COS (carbonyl sulfide) (space group R3m) / r2SCAN+D3(BJ)-ATM / cell volume per atom 21 Å^3/atom
lead niobium tin oxide Pb2NbSnO6 (space group P4/mmm) / SevenNet-l3i5 (machine-learned potential) / cell volume per atom 14 Å^3/atom
barium ruthenium platinum oxide BaRuPtO6 (space group P-31m) / SevenNet-l3i5 (machine-learned potential) / cell volume per atom 15 Å^3/atom
ZrZnPbAl (space group Pmmm) / DFT (r2SCAN) / cell volume per atom 20 Å^3/atom
Sc2C3N6 (space group R-3c), at 5 GPa / PET-OMAD-S (machine-learned potential) / cell volume per atom 12 Å^3/atom
PtAl4Ga intermetallic (space group P4/mmm) / PET-OMat-S (machine-learned potential) / cell volume per atom 18 Å^3/atom
MgZn3Po4 (space group P-43m) / r2SCAN+SOC / cell volume per atom 33 Å^3/atom
RhTi4Al5 intermetallic (space group P4/mmm) / DFT (r2SCAN) / cell volume per atom 16 Å^3/atom